At the EAM (force field) level, Ta$_{3}$Ni$_{2}$ (I4/mmm) shows an elastic stiffness coefficient c$_{44}$ of 58.81 GPa and a Poisson's ratio ν$_{H}$ in the Hill approximation of 0.392.